Calculated properties

Task: estimate the r²SCAN result for Ir2AuZn4 [Cmmm].
Answer: iridium 5d occupation number per atom 8.6, centroid of the occupied Ir 5d PDOS (EF = 0) -2.47 eV, gold 5d occupation number per atom 9.8, centroid of the occupied Au 5d PDOS (EF = 0) -5.21 eV, zinc 3d occupation number per atom 10 and centroid of the occupied Zn 3d PDOS (EF = 0) -7.20 eV

Q: What does r²SCAN give for DyCd2 intermetallic [P6/mmm]?
A: The dysprosium 5d occupation number per atom is 2.6, the centroid of the occupied Dy 5d PDOS (EF = 0) is -1.74 eV, the cadmium 4d occupation number per atom is 9.9 and the centroid of the occupied Cd 4d PDOS (EF = 0) is -9.05 eV.

Q: What does r²SCAN give for Ti2Pd2Sn intermetallic [Cmcm]?
A: The titanium 3d occupation number per atom is 2.9, the centroid of the occupied Ti 3d PDOS (EF = 0) is -1.77 eV, the palladium 4d occupation number per atom is 9.2, the centroid of the occupied Pd 4d PDOS (EF = 0) is -3.60 eV, the tin 5s occupation number per atom is 1.4 and the centroid of the occupied Sn 5s PDOS (EF = 0) is -8.11 eV.

Q: What does r²SCAN give for AsLaO3 [P2_1/c]?
A: The arsenic 4p occupation number per atom is 1.7, the As 4p-band center vs. VBM (occupied states) is -3.76 eV, the oxygen 2p occupation number per atom is 4.8 and the O 2p-band center vs. VBM (occupied states) is -2.76 eV.

Task: estimate the r²SCAN result for CrCuAl2 intermetallic [P4/mmm].
Answer: chromium 3d occupation number per atom 5.2, centroid of the occupied Cr 3d PDOS (EF = 0) -2.38 eV, copper 3d occupation number per atom 9.7, centroid of the occupied Cu 3d PDOS (EF = 0) -4.31 eV, aluminum 3p occupation number per atom 2.4 and centroid of the occupied Al 3p PDOS (EF = 0) -4.22 eV

Q: What does r²SCAN give for the strontium gallium germanide SrGa3Ge [I4mm]?
A: The gallium 4s occupation number per atom is 1.2, the centroid of the occupied Ga 4s PDOS (EF = 0) is -6.59 eV, the gallium 4p occupation number per atom is 2.2, the centroid of the occupied Ga 4p PDOS (EF = 0) is -3.85 eV, the germanium 4s occupation number per atom is 1.3 and the centroid of the occupied Ge 4s PDOS (EF = 0) is -9.07 eV.

Task: estimate the r²SCAN+rVV10 result for the potassium lead bromide K2PbBr4 [Cmmm].
Answer: potassium 3p occupation number per atom 6.0, K 3p-band center vs. VBM (occupied states) -12.10 eV, lead 6s occupation number per atom 2.0, Pb 6s-band center vs. VBM (occupied states) -6.20 eV, lead 6p occupation number per atom 1.4 and bromine 4p occupation number per atom 5.6

Task: estimate the r²SCAN result for the tantalum niobium arsenide TaNb2As [I-4].
Answer: tantalum 5d occupation number per atom 4.0, centroid of the occupied Ta 5d PDOS (EF = 0) -2.31 eV, niobium 4d occupation number per atom 4.3, centroid of the occupied Nb 4d PDOS (EF = 0) -2.27 eV, arsenic 4s occupation number per atom 1.4 and centroid of the occupied As 4s PDOS (EF = 0) -12.68 eV